Simulation summary

Q: What does r2SCAN give for amorphous Hf53Ta31Si16 oxide (remark: a learned potential made the glass)?
A: The static dielectric constant is 16.142.

Q: What does r2SCAN give for amorphous Sn57Zn26Ge17 oxide (remark: a learned potential made the glass)?
A: The static dielectric constant is 13.397.

Q: What does r2SCAN give for non-crystalline La2O3-Ga2O3-TiO2-TeO2 (molar ratio 39.7:7.4:7.4:45.6) (remark: a learned potential made the glass)?
A: The static dielectric constant is 19.305.

Task: estimate the r2SCAN result for non-crystalline In2O3-HfO2-ZnO-SnO2 (molar ratio 23.5:35.8:28.4:12.3) (remark: a learned potential made the glass).
Answer: static dielectric constant 17.180

Q: What does r2SCAN give for non-crystalline La0.95Sc0.05O1.11N0.26 (remark: a learned potential made the glass)?
A: The static dielectric constant is 26.165.

Q: What does r2SCAN give for non-crystalline ZrO2-Ta2O5-SiO2 (molar ratio 46.3:22:31.7) (remark: a learned potential made the glass)?
A: The static dielectric constant is 14.129.

Task: estimate the r2SCAN result for amorphous Al59Y28Hf13 oxide (remark: a learned potential made the glass).
Answer: static dielectric constant 13.132

Q: What does r2SCAN give for amorphous Ta16Ti12Te72 oxide (remark: a learned potential made the glass)?
A: The static dielectric constant is 26.890.

Task: estimate the r2SCAN result for amorphous Zn64In22Zr14 oxide (remark: a learned potential made the glass).
Answer: static dielectric constant 16.072

Q: What does r2SCAN give for amorphous Al64Si29La7 oxynitride with 22% N (remark: a learned potential made the glass)?
A: The static dielectric constant is 9.353.

Q: What does r2SCAN give for non-crystalline HfO2-La2O3-MgO (molar ratio 72:22:6.1) (remark: a learned potential made the glass)?
A: The static dielectric constant is 21.478.

Task: estimate the r2SCAN result for amorphous Si86La14 oxynitride with 62% N (remark: a learned potential made the glass).
Answer: static dielectric constant 10.182

Task: estimate the r2SCAN result for non-crystalline Nb2O5-SiO2-Ta2O5 (molar ratio 57.4:36.1:6.6) (remark: a learned potential made the glass).
Answer: static dielectric constant 17.349

Q: What does r2SCAN give for non-crystalline La2O3-TiO2-ZrO2 (molar ratio 22.7:39.3:38) (remark: a learned potential made the glass)?
A: The static dielectric constant is 21.702.

Task: estimate the r2SCAN result for non-crystalline Si0.4C0.19N0.3H0.11 (2.540 g/cm3) (remark: a learned potential made the glass).
Answer: static dielectric constant 8.792

Task: estimate the r2SCAN result for non-crystalline La2O3-TiO2 (molar ratio 36.1:63.9) (remark: a learned potential made the glass).
Answer: static dielectric constant 23.560